crystal, case, method, remark, result
TiI4 on bare alpha-Al2O3(0001), "molecular adsorbate, areal density 0.73 nm⁻²", RPBE-D3//r2SCAN+rVV10, "not checked against measurements; partly dissociated, with a bond stretched by over 18%; at best metastable, as a reacted form is lower in r2SCAN+rVV10", adsorption energy (negative if bound) -2.99 eV
EtCpH adsorbed on Ru(0001), EtCpH: 1-ethylcyclopentadiene, optB88-vdW//rev-vdW-DF2, the same calculation in rev-vdW-DF2 missed its lab check, adsorption energy (negative if bound) -2.32 eV; formation energy (against CH4(g) and H2(g)) 4.76 eV
cyclo-CH2CH2CH2CH2CH2 adsorption structure on CoSi(100) with Co/Si surface termination, -, RPBE//rev-vdW-DF2, the same calculation in rev-vdW-DF2 missed its lab check, adsorption energy (negative if bound) 0.21 eV; formation energy (against CH4(g) and H2(g)) 4.31 eV
"atomic F adsorbed on fluorinated monoclinic ZrO2(001), with 7.5 bridging F per nm²", 0.93/nm² coverage, ωB97M-V//r2SCAN+rVV10, not checked against measurements, adsorption energy (negative if bound) -1.97 eV; adsorption energy (against half a free F2 molecule) -1.15 eV
bis(hexafluoroacetylacetonato)palladium adsorbed on bare Cu(111), "molecular adsorbate, areal density 0.67 nm⁻²", rev-vdW-DF2, the same calculation in r2SCAN+rVV10 missed its lab check, adsorption energy (negative if bound) -1.27 eV
Me3SiCl on pristine TiN(100), "molecular adsorbate, areal density 0.86 nm⁻²", vdW-DF2, "the same calculation in r2SCAN+rVV10 missed its lab check; at best metastable, as a reacted form is lower in r2SCAN+rVV10", adsorption energy (negative if bound) -0.51 eV
adsorbed MoO2Br2 on Mo(110) with preadsorbed O at 8.0 atoms/nm², A = 1.12 nm², RPBE//rev-vdW-DF2, "the same calculation in rev-vdW-DF2 missed its lab check on clean surfaces; the layer rearranges into a higher form than its reference, and a lower one may exist; it may split as it lands", adsorption energy (negative if bound) -1.37 eV; change in adsorption energy from the clean surface (positive if weaker) 1.93 eV
"Al(CH3)3/Al3Sc(111) adsorption system (Al/Sc-terminated, 16.4 Al/nm² preadsorbed)", A = 1.16 nm², rev-vdW-DF2, this method missed its lab check on clean surfaces; the surface itself rearranges; an adsorbed state may be short-lived, adsorption energy (negative if bound) -1.15 eV; change in adsorption energy from the clean surface (positive if weaker) -0.07 eV
AlCl3 adsorbed on amorphous InGaZnO4 with 6.9 OH per nm², "coverage 0.86 per nm², intact", RPA+rSE@PBEsol//r2SCAN+rVV10, "not checked against measurements; one small patch, and a learned potential made the glass; counts from the monomer, though the vapour can be largely dimers; the surface is metastable, as it has a lower form; a bond of the surface opens", adsorption energy (negative if bound) -2.85 eV
HBr adsorbate on the (101) surface of α-cristobalite SiO2 with a single silanol coverage of 4.9 per nm², "molecular adsorbate, areal density 0.61 nm⁻²", ωB97M-V//r2SCAN+rVV10, the same calculation in r2SCAN+rVV10 missed its lab check, adsorption energy (negative if bound) -0.27 eV
SiCl4/a-HfO2 (6.7 F nm⁻²), "molecular adsorbate, areal density 0.84 nm⁻²", RPA+rSE@PBEsol//r2SCAN+rVV10, "not checked against measurements; one small patch, and a learned potential made the glass; the surface is metastable, as it has a lower form; at best metastable, as a reacted form is lower in r2SCAN+rVV10", adsorption energy (negative if bound) -0.75 eV
WOCl4 adsorption complex on Si0.5Ge0.5(100)-(2x1) at an hydrogen coverage of one atom per dimer atom, "molecular adsorbate, areal density 0.82 nm⁻²", r2SCAN+rVV10, "not checked against measurements; the gap nearly closes, so it's sensitive to the cell and method; one random arrangement of the alloy", adsorption energy (negative if bound) -0.71 eV
"atomic O adsorbed on bare WC(0001), ending in W", 1.14/nm² coverage, vdW-DF2, the same calculation in r2SCAN+rVV10 missed its lab check, adsorption energy (negative if bound) -7.34 eV; adsorption energy (against half a free O2 molecule) -4.64 eV
H2O adsorbed on bare GaSb(110), "coverage 0.63 per nm², intact", rev-vdW-DF2//r2SCAN+rVV10, the same calculation in r2SCAN+rVV10 missed its lab check, adsorption energy (negative if bound) -0.67 eV
"HfCp2Me2 adsorbed on 4H-SiC(0001), with one OH on each top Si atom", "molecular adsorbate, areal density 1.02 nm⁻²", r2SCAN+rVV10, not checked against measurements; an idealized termination, adsorption energy (negative if bound) -0.65 eV
butanal adsorbed on bare Cu2O(111), "molecular adsorbate, areal density 0.81 nm⁻²", ωB97M-V//r2SCAN+rVV10, -, adsorption energy (negative if bound) -1.38 eV
TiI4 on Si-terminated C54 TiSi2(111) with 8.8 preadsorbed Si atoms per nm², A = 1.36 nm², rev-vdW-DF2, this method missed its lab check on clean surfaces, adsorption energy (negative if bound) -0.93 eV
TiCl4 on the hydroxylated (001) facet of anatase-phase TiO2 carrying 4.7 terminal OH groups per nm², "molecular adsorbate, areal density 0.78 nm⁻²", r2SCAN+rVV10, not checked against measurements; the real surface's reconstruction is left out; a bond of the surface opens, adsorption energy (negative if bound) -1.51 eV
atomic F adsorbed on Al/Ni-terminated NiAl(110), -, rev-vdW-DF2, this method missed its lab check, adsorption energy (negative if bound) -4.89 eV; formation energy (against HF(g) and H2(g)) -0.99 eV
MoH2Cp2 adsorbed on Si-terminated hexagonal MoSi2(10-11), -, r2SCAN+rVV10//rev-vdW-DF2, the same calculation in rev-vdW-DF2 missed its lab check, "adsorption energy (negative if bound) -1.33 eV; formation energy (against Mo(s), CH4(g) and H2(g)) 11.84 eV"
SiF2 on the 2×1 reconstructed Si(100) surface terminated by one H per dimer atom, "molecular adsorbate, areal density 0.85 nm⁻²", ωB97M-V//r2SCAN+rVV10, "not checked against measurements; at best metastable, as a reacted form is lower in r2SCAN+rVV10", adsorption energy (negative if bound) -0.20 eV
"O3 at the θ-TaN(0001) surface, fully NH-terminated on the next N sites", "molecular adsorbate, areal density 1.12 nm⁻²", rev-vdW-DF2, "not checked against measurements; an idealized termination; at best metastable, as a reacted form is lower in r2SCAN+rVV10", adsorption energy (negative if bound) -1.30 eV
H2O2 adsorbed on a freestanding MoS2 monolayer with one S vacancy per 16 top-layer S sites, "molecular adsorbate, areal density 0.72 nm⁻²", RPBE-D3//r2SCAN+rVV10, "not checked against measurements; at best metastable, as a reacted form is lower in r2SCAN+rVV10", adsorption energy (negative if bound) -0.26 eV
HCl on clean In0.5Ga0.5As(110), "molecular adsorbate, areal density 0.69 nm⁻²", r2SCAN+rVV10, "this method missed its lab check; the alloy is an ordered stand-in; at best metastable, as a reacted form is lower in r2SCAN+rVV10", adsorption energy (negative if bound) -0.53 eV
"MeNH2 adsorbed on Ir(111), with a quarter layer of O in fcc hollows (2×2)", "molecular adsorbate, areal density 0.98 nm⁻²", rev-vdW-DF2, not checked against measurements, adsorption energy (negative if bound) -1.72 eV
"SiH3(NiPr2)/Ge(100) adsorption system, bare p(2×2) substrate with buckled dimers", "molecular adsorbate, areal density 0.78 nm⁻²", r2SCAN+rVV10, this method missed its lab check, adsorption energy (negative if bound) -0.99 eV
O2 adsorbed on the clean Si-Co-Si-terminated CoSi2(111) surface, "molecular adsorbate, areal density 0.91 nm⁻²", RPBE, "not checked against measurements; at best metastable, as a reacted form is lower in r2SCAN+rVV10; a bond of the surface opens", adsorption energy (negative if bound) -1.67 eV
"SrO-terminated tetragonal SrTiO3(001), hydroxylated with 3.3 two-Sr-bridging OH and 3.3 lattice OH per nm², with SiH4 adsorbed", "molecular adsorbate, areal density 0.83 nm⁻²", rev-vdW-DF2//r2SCAN+rVV10, "not checked against measurements; the real surface's reconstruction is left out; the surface is metastable, as it has a lower form", adsorption energy (negative if bound) -0.90 eV
N* on clean GaN(10-10), 1.01/nm² coverage, rev-vdW-DF2//r2SCAN+rVV10, "not checked against measurements; at best metastable, as a reacted form is lower in r2SCAN+rVV10; a bond of the surface opens", adsorption energy (negative if bound) -2.89 eV; adsorption energy (against half a free N2 molecule) 2.26 eV
clean beta-phase Ga2O3(010) substrate after CO adsorption, "molecular adsorbate, areal density 0.73 nm⁻²", ωB97M-V//r2SCAN+rVV10, "the surface is metastable, as it has a lower form; a bond of the surface opens", adsorption energy (negative if bound) -1.20 eV
"OH adsorbed on amorphous Si2N2O with 1.7 NH2, 3.4 OH and 3.4 NH per nm²", "molecular adsorbate, areal density 0.85 nm⁻²", ωB97M-V//r2SCAN+rVV10, "not checked against measurements; one small patch, and a learned potential made the glass; the surface is metastable, as it has a lower form; a bond of the surface opens", adsorption energy (negative if bound) -2.27 eV
"CO adsorbed on bare NiSi(010), in the setting Pnma, whose b is the shortest axis", "coverage 0.89 per nm², intact", r2SCAN+rVV10, "not checked against measurements; the thin slab distorts; the surface is metastable, as it has a lower form", adsorption energy (negative if bound) -1.46 eV